First-principles data

Calculations on the neutral Vac<sub>F</sub> defect (site 2 of 6) in triclinic Ag<sub>3</sub>SbF<sub>12</sub> (space group P-1) (32-atom cell) with DFT (PBEsol) yield a mean radial shift ⟨Δr⟩ of the defect's first neighbours (negative if inward) of -0.026 Å and a maximum host-atom displacement of 0.287 Å.